Calculated properties

Compound & Symmetry & System & Theory & Remark & Result \\
\hline
β-silicon nitride & - & Ge replacing N (Ge_N), charge +1, on the N site with 3 Si at 1.73 Å, atom: Ge with 1 N at 2.16 Å and 3 Si at 2.19 Å, part of the defect & DFT-r2SCAN & - & net Bader charge on Ge in the ground state -1.09 e \\
amorphous InGaZnO4 cooled from the melt at 270 K/ps & - & O atom (bonded to 3 In and 1 Zn; 2.53 Å from the defect) at an O vacancy holding two H (charge 0; as two H on metals; the missing O was bonded to 2 In and 1 Ga; nearest metals Ga at 1.8 Å, In at 2.3 Å, Zn at 2.8 Å, In at 2.9 Å and Zn at 3.5 Å) & DFT-r2SCAN & such values missed their lab check; a learned potential made the glass; includes a lasting rearrangement of the glass & ¹⁷O quadrupole coupling C_Q (eQV_zz/h) -2.21 MHz; EFG tensor asymmetry 0.79 \\
gaseous HfMe⁻ & - & triplet, anion of: methylhafnium & B2GP-PLYP-D3(BJ)//ωB97X-D3(BJ) & the singlet is spin-contaminated, so the true gap is probably about twice this; more diffuse functions might bind the anion more; the ion is at best metastable & singlet–triplet electronic energy gap (ES − ET) 0.20 eV \\
rhombohedral YOF & R-3m & interstitial Mo & DFT-r2SCAN & the spin is unsure; a lower state may be missing; this charge state isn't settled & μ_Mo in the PAW sphere at defect charge state q = +5 0.78 Bohr magnetons; μ_Mo in the PAW sphere at defect charge state q = +4 1.48 Bohr magnetons; μ_Mo in the PAW sphere at defect charge state q = +3 0.77 Bohr magnetons; μ_Mo in the PAW sphere at defect charge state q = +1 0.86 Bohr magnetons \\
H-transfer step from adsorbed CH3C(CH2)NC(CH3)NC(CH2)CH2 to the Cu(111) surface, CH3C(CH2)NC(CH3)NC(CH2)CH2* → CH3C(CH)NC(CH3)NC(CH2)CH2* + H* & - & - & harmonic transition-state theory on r2SCAN+rVV10//rev-vdW-DF2 & the same calculation in rev-vdW-DF2 missed its lab check on barriers & log10 k_fwd (s⁻¹) at 200 °C 2.6; log10 k_fwd (s⁻¹) at 300 °C 4.4; log10 k_fwd (s⁻¹) at 400 °C 5.6; log10 kb (s⁻¹ per site, unit coverages) at 300 °C 6.3 \\
free pair of neutral germanium and zirconium atoms & - & lowest electronic state found, relative to the separated-atom limit & scalar-relativistic CCSD(T) & not checked against measurements & interaction potential at an internuclear distance of 1.6 Å 10.60 eV; interaction potential at an internuclear distance of 1.8 Å 2.745 eV; interaction potential at an internuclear distance of 2 Å -0.707 eV; interaction potential at an internuclear distance of 2.2 Å -2.109 eV \\
monoclinic HfO2 & P21/c & Rh on Hf's site, net spin 2 μB at charge +1 and 1 μB at charge 0 & DD-r2SCAN + one-dimensional multiphonon theory with HSE06 coupling & the spin is unsure; the carrier changes its orbital on the way; the host also self-traps holes; from an extrapolated curve; such values missed their lab check badly, and real capture can be far faster & direct MPE hole capture cross section at 300 K (initial charge 0) 7e-17 cm² \\
α-gallium oxide & R-3c & Fe interstitial defect (Fe_i) & DFT-r2SCAN & a lower state may be missing & number of unpaired electrons in the +4 charge state 2; number of unpaired electrons in the +3 charge state 1; number of unpaired electrons in the +1 charge state 3; μ_Fe in the PAW sphere at defect charge state q = +4 1.80 Bohr magnetons; μ_Fe in the PAW sphere at defect charge state q = +3 0.98 Bohr magnetons; μ_Fe in the PAW sphere at defect charge state q = +1 2.86 Bohr magnetons \\